DFT results

When the neutral Nb vacancy (V(Nb)) in A15 Nb₃Ge (32-atom host supercell, Ge-rich regime) is calculated with PET-OMat-S (machine-learned potential), the defect formation energy is 1.5 eV.

When a neutral Sn vacancy in SnSb2Te4 (R-3m) (28-atom cell, from the pure elements) is calculated with LDA (remark: doubtful: it includes the strain energy of another functional's geometry), the defect formation energy is 1.5 eV.

We ran PBEsol on a neutral Mo vacancy in NbWMo (P3m1) (27-atom cell, from the pure elements) (remark: doubtful) and found that its defect formation energy is 4.2 eV.

When the neutral S vacancy (V(S)) (site 3 of 4) in ordered In₀.₂₅Ga₀.₇₅S (P3m1) (32-atom cell, μ_i = μ_i(pure element)) is calculated with MACE-MPA-0+D3(BJ) (machine-learned potential), the defect formation energy is 3.1 eV.

When a neutral In-on-P antisite (In(P)) in ordered InP₀.₅As₀.₅ (P4̄m2) (32-atom cell, μ_i = μ_i(pure element)) is calculated with PBE, the defect formation energy is 2.2 eV.

We ran LDA on the neutral Pb vacancy (V(Pb)) (8-fold site) in Pb₃ZrTi₂O₉ (Pm) (30-atom cell, μ_i = μ_i(pure element)) (remark: doubtful: it includes the strain energy of another functional's geometry) and found that its defect formation energy is 4.0 eV.

We ran PBEsol on a neutral Ta-on-Nb antisite (Ta(Nb)) in ordered Ta₀.₅Nb₀.₅P (Imm2) (-2% biaxial strain in the (001) plane ({001} in the parent tetragonal cell), 36-atom supercell, referenced to the pure elements) (remark: doubtful: it includes the strain energy of another functional's geometry) and found that its defect formation energy is 0.2 eV.

We ran LAK on the neutral Se vacancy (V(Se)) (site 2 of 4) in NbW₃Se₈ (Pmm2) (24-atom cell, μ_i = μ_i(pure element)) (remark: doubtful: it includes the strain energy of another functional's geometry) and found that its defect formation energy is 2.1 eV.

We ran PBEsol on a neutral Ni vacancy in FeCo2Ni (P3m1) (36-atom cell, from the pure elements) and found that its defect formation energy is 2.0 eV.

When the neutral Sn vacancy (V(Sn)) in SnTe (R3̄m) (+0.75% biaxial (0001) strain, 32-atom supercell, Te-rich conditions) is calculated with MACE-MPA-0 (machine-learned potential), the defect formation energy is 0.0 eV.

We ran rev-vdW-DF2 on the neutral Se vacancy (V(Se)) (site 4 of 4) in TaNbW₂Se₈ (Pmm2) (24-atom cell, μ_i = μ_i(pure element)) and found that its defect formation energy is 3.5 eV.

We ran rev-vdW-DF2 on the neutral W vacancy (V(W)) (next to 5 Se and 1 Te) in WSeTe (Pm) (24-atom cell, μ_i = μ_i(pure element)) and found that its defect formation energy is 3.5 eV.

We ran LDA on a neutral Se-on-Te antisite in a sheet of Al2TeSe (36-atom cell, from the pure elements) (remark: doubtful: it includes the strain energy of another functional's geometry) and found that its defect formation energy is -0.8 eV.

When the neutral Al vacancy (V(Al)) (site 3 of 3) in ordered Ga₀.₄Al₀.₆As (P1) (30-atom cell, μ_i = μ_i(pure element)) is calculated with SevenNet-l3i5 (machine-learned potential), the defect formation energy is 2.7 eV.

We ran LAK on neutral N at an interstitial site (Nᵢ) in W₂C (Pbcn) (24-atom host supercell, W-rich regime) (remark: doubtful: it includes the strain energy of another functional's geometry) and found that its defect formation energy is 1.4 eV.

When neutral B at an interstitial site (Bᵢ) in ThSb₂ (Cmme) (+1.5% biaxial (110) strain, 24-atom supercell, Sb-rich conditions) is calculated with PET-MAD-S 1.6 (machine-learned potential), the defect formation energy is 1.5 eV.

When a neutral B vacancy (next to 6 B) in rhombohedral B4C (R-3m) (60-atom cell, C-rich) is calculated with PBEsol, the defect formation energy is 5.3 eV.

When the neutral Sn vacancy (V(Sn)) in Hf₂SnSiO₈ (I4̄m2) (48-atom cell, μ_i = μ_i(pure element)) is calculated with PBEsol, the defect formation energy is 10.1 eV.

When a neutral F interstitial in KInS2 (R-3m) (28-atom cell, from the pure elements) is calculated with r2SCAN (remark: doubtful: it includes the strain energy of another functional's geometry), the defect formation energy is -1.3 eV.

We ran PET-OMat-S+D3(BJ) (machine-learned potential) on neutral H at an interstitial site (Hᵢ) in InSb-I (32-atom host supercell, Sb-rich regime) and found that its defect formation energy is 0.9 eV.

We ran PBEsol on a neutral Zn-on-S antisite (Zn(S)) (site 5 of 6) in HgZn₇S₆Se₂ (Cm) (32-atom cell, μ_i = μ_i(pure element)) (remark: doubtful: it includes the strain energy of another functional's geometry) and found that its defect formation energy is 4.2 eV.

When the neutral O vacancy (V(O)) (site 4 of 4) in CsInMoWO₈ (P3m1) (36-atom cell, μ_i = μ_i(pure element)) is calculated with r2SCAN+rVV10 (remark: doubtful: it includes the strain energy of another functional's geometry), the defect formation energy is 4.6 eV.

We ran MACE-MPA-0 (machine-learned potential) on the neutral Hf vacancy (V(Hf)) in HfNbCN (P6̄m2) (32-atom cell, μ_i = μ_i(pure element)) and found that its defect formation energy is 4.7 eV.

We ran PBE on a neutral O vacancy in BaTa3O6 (Cm) (30-atom cell, from the pure elements) (remark: doubtful: it includes the strain energy of another functional's geometry) and found that its defect formation energy is 5.2 eV.